First-principles data

crystal & system & theory & closest Al-W approach [Å] & Q$_{Bader}$ of solute Al [e] & normal expansion relative to the clean grain boundary [Å] \\
\hline
Al at the Σ9 (114)[1-10] symmetric tilt grain boundary in bcc W & substituting for W, 4.69 solute atoms per nm² & r2SCAN & 2.59 & 1.70 & -0.25 \\